Computed values

r²SCAN gives phosphorus on the aluminum site in CuAu-ordered GaAlAs2 [P-4m2] (an ordered alloy) a distance from the P atom to its nearest neighbour, As (charge 0) of 2.35 Å, a displacement of the P atom from the lattice site (charge 0) of 1.35 Å, a distance from the P atom to its nearest neighbour, As (charge -1) of 2.31 Å and a displacement of the P atom from the lattice site (charge -1) of 1.38 Å.